{"formula": "intermetallic ScPt₉Al₂", "sg": "P4/mmm", "xc": "r2SCAN", "plasma frequency [eV]": 3.95, "root-mean-square Fermi velocity [×10⁵ m/s]": 3.78, "λ × ρ0 [×10⁻¹⁶ Ω m²]": 12.9, "lowest Drude plasma frequency [eV]": 3.28, "largest principal value of ωp [eV]": 4.24, "ρ0λ along the best axis [×10⁻¹⁶ Ω m²]": 11.3}
{"formula": "Ba3RhN3", "sg": "P63/m", "xc": "r2SCAN", "plasma frequency [eV]": 1.85, "root-mean-square Fermi velocity [×10⁵ m/s]": 2.44, "λ × ρ0 [×10⁻¹⁶ Ω m²]": 42.2, "lowest Drude plasma frequency [eV]": 0.43, "largest principal value of ωp [eV]": 3.15, "ρ0λ along the best axis [×10⁻¹⁶ Ω m²]": 15.2}